First-principles data

We ran a mean-field microkinetic model on r²SCAN+rVV10//rev-vdW-DF2 (worse than guessing on published processes) on two-step Ir-on-Ir(111) thermal ALD (pulse order [CpIr(CO)2] → N2H4) (doses: 10 Pa for 2 s then 100 Pa for 10 s, with 5 s purges) (remark: this model missed its lab check; the precursor already loosens a ligand as it lands; the model has no sink for the precursor's carbon, so any that stays limits growth; self-limited growth) and found that its net Ir deposition per ALD cycle at 400 °C is 4.2 atoms/nm².